Q: What does RPBE//rev-vdW-DF2 give for a layer of adsorbed (CH3)3CN on Mo/Si-terminated tetragonal MoSi2(110) (1.61 nm² of surface per periodic cell) (remark: not checked against measurements; a forced packing, past saturation)?
A: The adsorbate formation energy, averaged over all adsorbates at 3.7/nm², with respect to CH4(g), NH3(g) and H2(g) is 4.59 eV.